DFT results

NbW₃O₈, sheet; r2SCAN meta-GGA; electronic density of states near the Fermi level (within about 0.2 eV) 0.110 states/eV per atom
AuCuSn₈ in C222, uniaxially strained by +0.8% along [010]; vdW-DF-cx (remark: doubtful); electronic density of states near the Fermi level (within about 0.2 eV) 0.469 states/eV per atom
Zr₂HfN₃ in Immm; TPSS; electronic density of states near the Fermi level (within about 0.2 eV) 0.314 states/eV per atom
TiNb₃Ru₄ in Cmmm, uniaxially strained by -2% along [100]; DFT (PBEsol); electronic density of states near the Fermi level (within about 0.2 eV) 1.039 states/eV per atom
ZrNiSi₂ in Pmn2₁; r2SCAN meta-GGA; electronic density of states near the Fermi level (within about 0.2 eV) 0.256 states/eV per atom
Sn₂Al in I4/mmm, uniaxially strained by -4.5% along [110]; DFT (PBE); electronic density of states near the Fermi level (within about 0.2 eV) 0.505 states/eV per atom; applied uniaxial stress (σ > 0 for tension) -0.304 GPa
Ti₂Sn in P6₃/mmc, under 7.5 GPa; DFT (PBEsol) (remark: doubtful); electronic density of states near the Fermi level (within about 0.2 eV) 0.491 states/eV per atom
Sr₂RuNbO₆ in P4/mmm; r2SCAN meta-GGA; electronic density of states near the Fermi level (within about 0.2 eV) 0.178 states/eV per atom; largest local magnetic moment (spin contribution) 0.941 μ_B